DFT results

EAM (force field) predicts that TiCo (Pm-3m) has a volume of 14.2 Å³/atom.
PBE gives AsBInP (I2₁2₁2₁) a volume of 19.4 Å³/atom.
PBEsol predicts that PtRh (R3̄m) has a formation energy of 0.00 eV/atom.
PBE gives Ba₃In₂Sb₄ (C2/m) a density of states within about 0.4 eV of the Fermi level of 0.226 states/eV per atom.
SevenNet-0 (machine-learned potential) gives GaInN₂ (Pmc2₁) a formation energy of -0.19 eV/atom.
r²SCAN+rVV10 predicts that a (110)-oriented surface of chalcopyrite As₂BeSn (15.8 Å slab) has a calculated smallest direct gap of 0.941 eV.
PBEsol+D3(BJ) predicts that a sheet of SSb₂SeTe (Pm) (1-layer) (remark: doubtful: it includes the strain energy of another functional's geometry) has a formation energy of -0.12 eV/atom.
PBEsol gives GeHgSe₂ (Pmn2₁) (remark: without LO-TO splitting) a highest zone-center phonon of 253 cm-1.
rev-vdW-DF2 predicts that substitutional Sb on the Mg site (SbMg) (site 1 of 2) in H₄Mg₃O₅ (P3̄m1) (1 out of 12) has a calculated widest gap near the Fermi level of 1.285 eV and a calculated gap between filled and empty levels of 0.036 eV.
PBEsol gives a neutral W monovacancy (VW) (site 1 of 3) in GeMoSi₇W₃ (Cm) (supercell of 36 atoms) a density of states within about 0.4 eV of the Fermi level of 0.153 states/eV per atom.
PET-OMat-S (machine-learned potential) gives AuGe₂PtSn₆ (P1) a shear modulus (Hill average) of 18.98 GPa, a Young's modulus (Hill average) of 51.09 GPa, a highest zone-centre vibration of the computed cell of 150.2 cm⁻¹ and an energy of mixing from PtAuSn8 and PtAuGe8 in the C222 structure of 10.50 meV/atom.
PBEsol gives a (112̄0)-oriented surface of WC-type molybdenum mononitride (8.6 Å slab) a density of states within about 0.2 eV of the Fermi level of 0.607 states/eV per atom.
MACE-MPA-0 (machine-learned potential) gives MgO₄SnZn (Imma) a volume of 11.8 Å³/atom.
r2SCAN predicts that substitutional Si on the Al site (SiAl) (site 1 of 2) in rhombohedral aluminum carbide (R3̄m) (1 out of 16) has a lattice constant a of 3.325 Å, a lattice constant c of 24.76 Å, a mean distance from the doped site to its 4 nearest neighbours of 1.914 Å and a change in volume per atom of -1.235 %.
MACE-MPA-0 (machine-learned potential) predicts that As₂CaH₂Sr₃ (Fmmm) has a bulk modulus of 39 GPa.
PBEsol predicts that a (101̄0)-oriented surface of C₂NbTi (R3̄m) (3.6 Å slab) has a surface energy of 3.13 J/m2.
PBE predicts that AlGa₂InO₆ (R3) has a calculated widest gap near the Fermi level of 2.761 eV and a calculated gap between filled and empty levels of 2.761 eV.
PBEsol predicts that antifluorite magnesium germanide (Fm3̄m) has a volume of 21.5 Å³/atom.
PET-OMat-S (machine-learned potential) predicts that a neutral Ta vacancy in TaMoS2Se2 (P3m1) (24-atom cell, from the pure elements) (remark: doubtful: it includes the strain energy of another functional's geometry) has a formation energy of 4.39 eV.
LDA gives a (110)-oriented surface of B2 FeV (6.0 Å slab) a magnetic moment of 0.00 μB/atom.
WC predicts that a (101) film of titanium hydride (TiH₂) (~8 Å thick, outermost H replaced by Cl) has a density of states within about 0.2 eV of the Fermi level of 0.423 states/eV per atom.
r2SCAN predicts that a neutral Sc-on-Y antisite (site 1 of 3) in Y6ScGaN8 (C2/m) (32-atom cell) has a mean outward shift of the defect site's first shell of neighbours of -0.087 Å and a largest shift of a host atom of 0.459 Å.
PBEsol predicts that Cs2AgInCl6 double perovskite (Fm-3m) has a formation energy of -1.45 eV/atom.
PBE predicts that a neutral O vacancy (site 5 of 6) in CdZn5O6 (P3m1) (36-atom cell, from the pure elements) (remark: doubtful) has a formation energy of 3.78 eV.